DFT results

the study of a defect (r2SCAN, against HSE06's band edges, with one trapped carrier's self-interaction removed) run on YAlO3 (space group Pnma), Li_i center finished: defect's formation energy in mid-gap, under the growth that favours it = 2.07 eV, mid-gap cost of interstitial Li from its element = 1.48 eV